{"formula": "elementary step cyclo[C(CHCH)CCHCHCH]* → cyclo[C(CCH)CCHCHCH]* + H* on the Rh(211) surface", "xc": "harmonic transition-state theory on r²SCAN+rVV10//rev-vdW-DF2", "remark": "the same calculation in rev-vdW-DF2 missed its lab check on barriers; the slab's lower magnetic state isn't used", "log10 of the forward rate constant in s⁻¹ (200 °C)": 9.8, "log10 of the forward rate constant in s⁻¹ (300 °C)": 10.4, "log10 of the forward rate constant in s⁻¹ (400 °C)": 10.8, "log10 of the backward rate constant in s⁻¹ (300 °C, per site at unit coverages)": 6.4}
{"formula": "CH3CH2C(ads) → CH3CHC(ads) + H(ads) on the Ni(111) surface", "xc": "harmonic transition-state theory on r²SCAN+rVV10//rev-vdW-DF2", "remark": "the same calculation in rev-vdW-DF2 missed its lab check on barriers", "log10 of the forward rate constant in s⁻¹ (200 °C)": 6.4, "log10 of the forward rate constant in s⁻¹ (300 °C)": 7.5, "log10 of the forward rate constant in s⁻¹ (400 °C)": 8.3, "log10 of the backward rate constant in s⁻¹ (300 °C, per site at unit coverages)": 6.9}
{"formula": "CCCHCHCC* dissociation into CHCHCC* and C2* on Mo(321)", "xc": "harmonic transition-state theory on RPBE//rev-vdW-DF2", "log10 of the forward rate constant in s⁻¹ (200 °C)": 1.8, "log10 of the forward rate constant in s⁻¹ (300 °C)": 3.8, "log10 of the forward rate constant in s⁻¹ (400 °C)": 5.2, "log10 of the backward rate constant in s⁻¹ (300 °C, per site at unit coverages)": 0.3}
{"formula": "the reaction CH2C* + O* → CHC* + OH* on Ir(111)", "xc": "harmonic transition-state theory on optB88-vdW//rev-vdW-DF2", "remark": "the same calculation in rev-vdW-DF2 missed its lab check on barriers", "log10 of the forward rate constant in s⁻¹ (200 °C, per site at unit coverages)": -2.7, "log10 of the forward rate constant in s⁻¹ (300 °C, per site at unit coverages)": 0.1, "log10 of the forward rate constant in s⁻¹ (400 °C, per site at unit coverages)": 2.0, "log10 of the backward rate constant in s⁻¹ (300 °C, per site at unit coverages)": 7.7}
{"formula": "reaction Cu(CF3C(O)CC(CF3)O)(vtms)* → Cu(vtms)* + CF3C(O)CC(CF3)O* on Al-terminated θ-CuAl2(001)", "case": "vtms: vinyltrimethylsilane, SiC5H12", "xc": "harmonic transition-state theory on optB88-vdW//rev-vdW-DF2", "remark": "the same calculation in rev-vdW-DF2 missed its lab check on barriers", "log10 of the forward rate constant in s⁻¹ (200 °C)": 3.4, "log10 of the forward rate constant in s⁻¹ (300 °C)": 5.2, "log10 of the forward rate constant in s⁻¹ (400 °C)": 6.5, "log10 of the backward rate constant in s⁻¹ (300 °C, per site at unit coverages)": 1.2}
{"formula": "reaction Ru(C2H5)Cp(CO)2* + O* → Ru(C2H4)Cp(CO)2* + OH* on Ru(10-15) precovered with 5.9 O per nm²", "case": "slab area 1.69 × 10⁻¹⁴ cm² per cell", "xc": "harmonic transition-state theory on r²SCAN+rVV10//rev-vdW-DF2", "remark": "the same calculation in rev-vdW-DF2 missed its lab check on clean surfaces' barriers; the layer rearranges into a higher form than its reference, and a lower one may exist; the search may have missed a lower arrangement of the layer; may be too fast, as any rise to the separated fragments isn't counted", "log10 of the forward rate constant in s⁻¹ (200 °C, per site at unit coverages)": -7.1, "log10 of the forward rate constant in s⁻¹ (300 °C, per site at unit coverages)": -3.6, "log10 of the forward rate constant in s⁻¹ (400 °C, per site at unit coverages)": -1.0}
{"formula": "Al(CH2CHCH2)(C2H5)* → Al(C2H5)* + CH2CHCH2* on Al/Co-terminated CoAl(110)", "xc": "harmonic transition-state theory on rev-vdW-DF2", "remark": "this method missed its lab check on barriers", "log10 of the forward rate constant in s⁻¹ (200 °C)": 11.3, "log10 of the forward rate constant in s⁻¹ (300 °C)": 11.6, "log10 of the forward rate constant in s⁻¹ (400 °C)": 11.8, "log10 of the backward rate constant in s⁻¹ (300 °C, per site at unit coverages)": 8.7}
{"formula": "the reaction CH2C* → CHC* + H* on Si-terminated NiSi2(111)", "xc": "harmonic transition-state theory on optB88-vdW//rev-vdW-DF2", "remark": "the same calculation in rev-vdW-DF2 missed its lab check on barriers", "log10 of the forward rate constant in s⁻¹ (200 °C)": 0.3, "log10 of the forward rate constant in s⁻¹ (300 °C)": 2.8, "log10 of the forward rate constant in s⁻¹ (400 °C)": 4.5, "log10 of the backward rate constant in s⁻¹ (300 °C, per site at unit coverages)": 7.1}
{"formula": "the reaction SiFI3* → SiI3* + F* on Si-terminated C49-TiSi2(021) (axes a < c < b)", "xc": "harmonic transition-state theory on RPBE//rev-vdW-DF2", "remark": "the path may rise further; only an estimate, as no saddle converged; the reactant is unbound in this method, so this means little", "log10 of the forward rate constant in s⁻¹ (200 °C)": 10.2, "log10 of the forward rate constant in s⁻¹ (300 °C)": 10.7, "log10 of the forward rate constant in s⁻¹ (400 °C)": 11.0}
{"formula": "reaction MoH2Cp2* → MoHCp2* + H* on Si-terminated tetragonal MoSi2(112)", "xc": "harmonic transition-state theory on RPBE//rev-vdW-DF2", "log10 of the forward rate constant in s⁻¹ (200 °C)": 7.6, "log10 of the forward rate constant in s⁻¹ (300 °C)": 8.5, "log10 of the forward rate constant in s⁻¹ (400 °C)": 9.2, "log10 of the backward rate constant in s⁻¹ (300 °C, per site at unit coverages)": 4.4, "log10 of the reaction probability per collision from the gas (300 °C)": -8.6}
{"formula": "detachment of CH3C(O)CHC(CH2)O from the Cu adatom of Cu(CH3C(O)CHC(CH2)O)* on Cu(111), with CH3C(O)CHC(CH2)O remaining on the surface", "xc": "harmonic transition-state theory on r²SCAN+rVV10//rev-vdW-DF2", "remark": "the same calculation in rev-vdW-DF2 missed its lab check on barriers", "log10 of the forward rate constant in s⁻¹ (200 °C)": 6.2, "log10 of the forward rate constant in s⁻¹ (300 °C)": 7.4, "log10 of the forward rate constant in s⁻¹ (400 °C)": 8.2, "log10 of the backward rate constant in s⁻¹ (300 °C, per site at unit coverages)": 10.8}
{"formula": "CH3NHCH2CH* → CH3NCH2CH* + H* on Ni/Si-terminated NiSi(111)", "xc": "harmonic transition-state theory on rev-vdW-DF2", "remark": "this method missed its lab check on barriers; the surface itself rearranges; the barrier may be far too high, as the path may not begin at the reactant's lowest pose", "log10 of the forward rate constant in s⁻¹ (200 °C)": 4.9, "log10 of the forward rate constant in s⁻¹ (300 °C)": 6.3, "log10 of the forward rate constant in s⁻¹ (400 °C)": 7.3, "log10 of the backward rate constant in s⁻¹ (300 °C, per site at unit coverages)": 0.6}
{"formula": "reaction TiH(N(CH3)2)2Cl* → Ti(N(CH3)2)2Cl* + H* on Al-terminated Al3Ti(110)", "xc": "harmonic transition-state theory on rev-vdW-DF2", "remark": "this method missed its lab check on barriers", "log10 of the forward rate constant in s⁻¹ (200 °C)": 5.9, "log10 of the forward rate constant in s⁻¹ (300 °C)": 7.3, "log10 of the forward rate constant in s⁻¹ (400 °C)": 8.3, "log10 of the backward rate constant in s⁻¹ (300 °C, per site at unit coverages)": 8.4}
{"formula": "the reaction CH3NHCH* → CH3NHC* + H* on Ni-terminated δ-Ni2Si(100) (axes b < a < c)", "xc": "harmonic transition-state theory on RPBE//rev-vdW-DF2", "log10 of the forward rate constant in s⁻¹ (200 °C)": 7.7, "log10 of the forward rate constant in s⁻¹ (300 °C)": 8.8, "log10 of the forward rate constant in s⁻¹ (400 °C)": 9.6, "log10 of the backward rate constant in s⁻¹ (300 °C, per site at unit coverages)": 11.9}
{"formula": "formation of Mo(NH)F* and HF* from Mo(HF)(NH)F* on the Mo/N-terminated (001) facet of β-phase Mo2N", "xc": "harmonic transition-state theory on optB88-vdW//rev-vdW-DF2", "remark": "the same calculation in rev-vdW-DF2 missed its lab check on barriers", "log10 of the forward rate constant in s⁻¹ (200 °C)": 11.3, "log10 of the forward rate constant in s⁻¹ (300 °C)": 11.7, "log10 of the forward rate constant in s⁻¹ (400 °C)": 12.0, "log10 of the backward rate constant in s⁻¹ (300 °C, per site at unit coverages)": 10.7}
{"formula": "cleavage of Ti(CH3)Cl3* into TiCl3* and CH3* on γ-TiAl(110) terminated by Al", "xc": "harmonic transition-state theory on RPBE//rev-vdW-DF2", "log10 of the forward rate constant in s⁻¹ (200 °C)": 7.1, "log10 of the forward rate constant in s⁻¹ (300 °C)": 8.3, "log10 of the forward rate constant in s⁻¹ (400 °C)": 9.2, "log10 of the reaction probability per collision from the gas (300 °C)": -1.1}
{"formula": "reaction SiCH3* → CH3* + Si* on Si-terminated IrSi(011) (axes b < a < c)", "xc": "harmonic transition-state theory on RPBE//rev-vdW-DF2", "log10 of the forward rate constant in s⁻¹ (200 °C)": -1.9, "log10 of the forward rate constant in s⁻¹ (300 °C)": 0.6, "log10 of the forward rate constant in s⁻¹ (400 °C)": 2.3, "log10 of the backward rate constant in s⁻¹ (300 °C, per site at unit coverages)": 0.4}
{"formula": "RuO4(a) → RuO3(a) + O(a) on the Al-terminated (100) face of RuAl", "xc": "harmonic transition-state theory on optB88-vdW//rev-vdW-DF2", "remark": "the same calculation in rev-vdW-DF2 missed its lab check on barriers; the surface itself rearranges; the barrier may be too low, as DFT didn't follow the whole path", "log10 of the forward rate constant in s⁻¹ (200 °C)": 5.3, "log10 of the forward rate constant in s⁻¹ (300 °C)": 6.7, "log10 of the forward rate constant in s⁻¹ (400 °C)": 7.7}